Computed values

Within r2SCAN meta-GGA, delafossite AgInO2 [R-3m] (+2.4% shear strain between [11-20] and [0001]) is found to have a ΔE vs. the undeformed cell of 0.294 meV/atom and a shear stress σs of 0.230 GPa. GeSi5 [P2/c] (+2% biaxial strain in the (001) plane) was studied in GFN1-xTB (tight binding), where its ΔE vs. the undeformed cell equals 6.756 meV/atom and its average of the two in-plane principal stresses (tension taken as positive) equals 2.353 GPa.